DFT results

MACE-MPA-0 (machine-learned potential) gives ordered InSb₀.₅As₀.₅ [No. 115] (ε_[001] = +3%, uniaxial) a strain energy of 2.678 meV per atom and a stress along the uniaxial loading direction (positive for tension) of 0.902 GPa.

CHGNet 0.3.0 (machine-learned potential) gives β-tridymite SiO2 [P63/mmc] (-1% biaxial strain in the (0001) plane) a strain energy of 2.724 meV per atom and a mean in-plane stress σ∥ (positive = tensile) of -2.543 GPa.